r2SCAN with semicore states predicts that a Zn atom (bonded to 4 O at 1.89 to 2.10 Å) in reduced-density amorphous InGaZnO₄ (ρ = 5.53 g cm⁻³) (pristine, quenched model 7) (remark: such values missed their lab check; a learned potential made the glass) has a C_Q (e²qQ/h) of ⁶⁷Zn of -20.1 MHz.